{"formula": "non-crystalline As2Se3", "case": "reaction As-Se + NH3 → As-NH2 + H-Se of one molecule with one As-Se bond, at a typical As–Se–As linkage of 94°, breaking bond 2.41 Å, target As bonded to 3 Se, leaving Se to 2 As", "xc": "r²SCAN on r²SCAN+rVV10 geometries", "remark": "barely checked against measurements; a learned potential made the glass; other bonds change too; probably about 0.2 eV too low, to judge by coupled cluster on molecules; includes the molecule's move from another atom, where it may react more easily; a higher saddle may lie on the way", "activation energy relative to the molecule's lowest-energy state next to the bond [eV]": 1.86}
{"formula": "anatase (titanium(IV) oxide)", "case": "missing Ti atom, total spin moment of 1 μB in the -1 charge state and 0 μB in the -2 charge state, with a metastable structure in the -1 charge state", "xc": "HSE06 + one-dimensional multiphonon theory", "remark": "one charge is never the lowest (negative U); the carrier changes its orbital on the way; such values missed their lab check badly, and real capture can be far faster", "electron-capture cross section of the -1 charge state at 300 K, direct multiphonon process [cm²]": 9.3e-15, "electron-capture cross section of the -1 charge state at 150 K, direct multiphonon process [cm²]": 9.1e-15, "electron-capture cross section of the -1 charge state at 450 K, direct multiphonon process [cm²]": 8.4e-15, "direct multiphonon electron capture coefficient at 300 K for the defect in charge state -1 [cm³/s]": 1.2e-07, "apparent activation energy for thermally activated electron capture, from σn(T) near 300 K, capture at charge -1 [eV]": 0.00}
{"formula": "C on O's site with added H near the interface of amorphous Al2O3 on β-Ga2O3(-201)", "case": "interface 1, 3.4 Å deep in β-Ga2O3", "xc": "TASK", "remark": "one site in one model; shallow levels aren't counted; the passivant doesn't stay bonded at the defect; includes a wider rearrangement of the stack; a more oxidized form may be more stable", "stable charge with the Fermi level at the VBM of β-Ga2O3 [e]": 5, "equilibrium charge state for EF at EC of β-Ga2O3 [e]": -1}
{"formula": "the aqueous cleavage of the Si-O bond of Si(OH)3-OB(OH)3⁻ (a cluster model of borosilicate glass) by H2F3⁻", "case": "3 further explicit waters, etchant at 1 mol/L, associative path", "xc": "PBE0-D3(BJ)/SMD//B3LYP-D4", "remark": "this method missed its lab check; continuum solvation is poor at so high a charge", "relative free energy of the product complex (PC) at 25 °C, with the sum of the isolated reactants set to zero [kJ mol⁻¹]": -13.3}
{"formula": "amorphous In-Ga-Zn oxide (In:Ga:Zn = 1:2:1)", "case": "O atom (bonded to 1 In and 2 Ga; 3.48 Å from the defect) at interstitial H (charge -1; as a hydroxyl; nearest metals Ga at 2.5 Å, Ga at 2.5 Å, Ga at 2.8 Å, In at 2.8 Å and In at 3.0 Å)", "xc": "r²SCAN", "remark": "such values missed their lab check; a learned potential made the glass; it may ionize in a larger cell; metals trap two of the electrons, and in HSE06 such forms are almost never as stable as charge +1; includes a lasting rearrangement of the glass", "¹⁷O NMR quadrupolar coupling parameter C_Q [MHz]": 5.96, "electric field gradient asymmetry parameter": 0.22}
{"formula": "wurtzite aluminium nitride", "case": "Hf dopant on an Al site complexed with a Ti dopant on an Al site, charge 0, spin 1, about C1 symmetry, nucleus: N with 2 Al at 1.82 to 1.85 Å, 1 Hf at 2.02 Å and 1 Ti at 2.02 Å, 2.02 Å from the atom with the most spin", "xc": "HSE", "remark": "the sign means little, as η is near 1", "e²Qq/h (¹⁴N) [MHz]": 0.65, "asymmetry parameter η": 0.91}
{"formula": "rutile GeO2 (P42/mnm) doped with Hf on 4.17% of the Ge sites (1.5×10²¹ cm⁻³)", "case": "periodic dopants in the neutral charge state, lattice vectors of the r2SCAN-relaxed undoped host, spin-orbit effects omitted", "xc": "HSE06 on r²SCAN geometries", "remark": "not checked against measurements", "free-carrier-to-dopant ratio n_free/N_dop (carriers in host bands)": 0.00, "calculated band gap of the pristine host [eV]": 3.720, "calculated Eg between filled and empty bands (doped supercell, sampled k-points) [eV]": 3.939}
{"formula": "clean InAs (110)", "case": "reaction Bi (adatom) + As (top layer) → Bi (top layer) + As (adatom) (incorporation of an adatom), 1.57 nm² surface cell", "xc": "RPBE//r²SCAN+rVV10", "remark": "not checked against measurements", "energy change on incorporation (negative if favorable) [eV]": 0.47}
{"formula": "reaction Al(EtCp)I* → Al(EtCp)* + I* on Al-terminated Ni2Al3(10-11)", "xc": "RPBE//rev-vdW-DF2", "remark": "this method puts whole depositions too far uphill", "reaction energy E_rxn, non-interacting separate adsorbates [eV]": -0.81}
{"formula": "RhSi", "sg": "Pnma", "case": "Os migration by the vacancy mechanism, on Rh's site, paired with a vacancy of Rh, axes b < a < c", "xc": "r²SCAN", "Bader charge of Os in the lowest-energy configuration [e]": -1.26, "Os magnetic moment in the lowest-energy configuration [μ_B]": 0, "relaxation volume in the lowest-energy state [Å3]": -3.2, "minimum Os-Si distance in the ground state [Å]": 2.40, "minimum Os-Rh distance in the ground state [Å]": 2.93}
{"formula": "the 180° domain wall on (010) in polar orthorhombic (Pca21) Zr0.875Ce0.125O2", "case": "with the tetragonal pattern kept and the polar layers in register, one random arrangement of 216 sites", "xc": "r²SCAN+rVV10", "single-domain lattice constant a [Å]": 5.305, "lattice constant b (of a single domain) [Å]": 5.115, "unit-cell parameter c in the single-domain state [Å]": 5.139}
{"formula": "Ru(0001) surface with a 1/4 ML p(2×2) oxygen adlayer in hcp hollow sites", "case": "surface Ru atom (bonded to O and 9 Ru, and to S of the adsorbate; 1.1 Å below the adsorbate-free surface's top heavy atom; one of 3 alike) beside adsorbed atomic S, coverage 0.99 × 10¹⁴ cm⁻²", "xc": "RPBE ΔSCF on r²SCAN+rVV10 geometries", "Ru 3d5/2 core-level binding energy (CLBE, Fermi-level reference, aligned to one measured peak) [eV]": 280.20, "Ru 3d5/2 relative binding energy (substrate line set to zero) [eV]": 0.20}
{"formula": "gas-phase ligand exchange between BBr3 and BCl3 to form BBr2Cl and BBrCl2", "xc": "r²SCAN-D4//ωB97X-D3(BJ)", "remark": "not checked against measurements", "relative enthalpy ΔH of the singlet TS in step 1 of 2 at 298 K (separated reactants as zero) [kJ mol⁻¹]": 59.3}
{"formula": "sodium interstitial in amorphous Ni60Nb40", "case": "relaxation started from the biggest holes in the network, averaged over sites", "xc": "PBEsol on r²SCAN geometries", "remark": "not checked against measurements; a learned potential made the glass", "solution energy relative to bulk Na [eV]": 2.75, "E_sol(TS) of the lowest-barrier hop, ref. bulk Na [eV]": 4.87}
{"formula": "gaseous Ti(OtBu)2", "case": "name: bis(tert-butoxo)titanium", "xc": "G0W0@ωB97X-D3(BJ)//ωB97X-D3(BJ)", "remark": "not checked against measurements", "EB of occupied level 13 (numbered from the HOMO, degenerate levels grouped) [eV]": 17.9, "EB of occupied level 14 (numbered from the HOMO, degenerate levels grouped) [eV]": 18.4, "EB of occupied level 15 (numbered from the HOMO, degenerate levels grouped) [eV]": 22.3, "EB of occupied level 16 (numbered from the HOMO, degenerate levels grouped) [eV]": 24.5, "EB of occupied level 17 (numbered from the HOMO, degenerate levels grouped) [eV]": 29.6}
{"formula": "cleavage of the Si–N bond of the silicon nitride cluster model SiF3-NHSi(NH2)3 by H3PO4 in aqueous solution", "case": "3 additional explicit H₂O, etchant at 1 mol L⁻¹, associative reaction path", "xc": "ωB97M-V/C-PCM//B3LYP-D4", "remark": "this method missed its lab check; the change with temperature is unreliable; ωB97M-V's Si-N barriers are far below those from measured etch rates", "decadic logarithm of the Eyring–Polanyi rate per bond in s⁻¹ at 80 °C with etchant at 1 mol dm⁻³": 7.0, "decadic logarithm of the Eyring–Polanyi rate per bond in s⁻¹ at 160 °C with etchant at 1 mol dm⁻³": 6.8}
{"formula": "orthorhombic diantimony triselenide", "sg": "Pnma, No. 62", "case": "W interstitial", "xc": "DD-RSH-CAM", "remark": "a lower state may be missing; a charge may not be stable; a further charge may be stable; this method missed its lab check", "upper limit of the stable charge-state range [e]": 6, "minimum stable charge q_min [e]": -4}
{"formula": "clean Ti(0001) surface", "case": "N atom (in H3N2; bonded to 2 H and N, and to Ti of the surface) of the adsorbed product of the step N2H4 → NHNH2* + H* (N2H4 dissociates at a bond to H), coverage 0.84 × 10¹⁴ cm⁻²", "xc": "PBEsol ΔSCF on r²SCAN+rVV10 geometries", "remark": "its lab check passed, but had no case like this; the product may have lower forms", "N 1s core-level binding energy (CLBE, Fermi-level reference, aligned to one measured peak) [eV]": 400.50}
{"formula": "orthorhombic zirconium disilicide (ZrSi2)", "sg": "Cmcm, No. 63", "case": "neutral missing Zr atom", "xc": "RPBE on r²SCAN geometries", "remark": "not checked against measurements", "E_f (bulk Zr reference) [eV]": 3.28}
{"formula": "hydroxylated monoclinic ZrO2(-111), with 4.5 bridging OH per nm²", "case": "surface O atom (bonded to 3 Zr, and to Si of the adsorbate; 0.6 Å below the adsorbate-free surface's top heavy atom) beside intact adsorbed Si(nPr)Cl3, coverage 0.75 per nm²", "xc": "r²SCAN+rVV10", "remark": "partly dissociated, with a bond stretched by over 18%; at best metastable, as a reacted form is lower; a bond of the surface opens", "minimum bond distance r_min(O–Zr) [Å]": 2.29, "maximum O–Zr bond length [Å]": 2.49, "O–Si bond length to the adsorbate [Å]": 1.74}
{"formula": "gas-phase reaction between Al(CH3)2Cl and NH2 yielding Al(CH2)(CH3)Cl and NH3 by abstraction", "xc": "ωB97X-D3(BJ)", "C–H bond distance (reacting bond, first reactant) [Å]": 1.10, "Mayer bond index for the C-H bond that reacts in the first reactant": 0.93, "Hirshfeld stockholder charge of the first reactant's aluminum atom [e]": 0.58, "Hirshfeld charge of the reaction-site C atom in the first reactant [e]": -0.31}
{"formula": "clean Co(0001) surface", "case": "band of the bend of CH bonded to two C and two Co (the lower in wavenumber of 2 such; one mode per cell) at the reacting site after the step aniline → NHPh* + H* (aniline dissociates at a bond to H), cell area 0.8 nm²", "xc": "r²SCAN+rVV10", "remark": "the product may have lower forms", "participation of the named motion in the band [%]": 64}
{"formula": "α-cristobalite SiO2(101) surface with a single-silanol density of 4.9 nm⁻²", "case": "reaction O-H* + Ni(EtCp)2 → O-Ni(EtCp)* + EtCpH (first ligand exchange), 1.63 nm² surface cell", "xc": "ωB97M-V//r²SCAN+rVV10", "remark": "r2SCAN+rVV10 missed its lab check on barriers; a higher saddle may lie on the way", "ΔE‡ (from the adsorbed state) [eV]": 1.07, "transition-state energy relative to the separated reactants [eV]": 0.21, "Ea,rev (from adsorbed products) [eV]": 0.72, "overall energy barrier including desorption (largest rise from any state to a later one) [eV]": 1.07}
{"formula": "non-crystalline In–Ga–Zn oxide with [In]:[Ga]:[Zn] = 3:2:1", "case": "H atom (neighbours Ga at 1.67 Å (which has 4 O), In at 2.05 Å (5 O); nearest O at 2.52 and 2.63 Å) at an O vacancy holding one H (charge +1; as H on metal; the missing O was bonded to 1 In, 1 Ga and 1 Zn; nearest metals Ga at 1.7 Å, In at 2.0 Å, Zn at 3.2 Å, Ga at 3.2 Å and In at 3.7 Å)", "xc": "r²SCAN", "remark": "such values missed their lab check, which had only other elements; a learned potential made the glass; includes a lasting rearrangement of the glass", "²H C_Q [MHz]": 0.054, "electric field gradient asymmetry parameter": 0.41}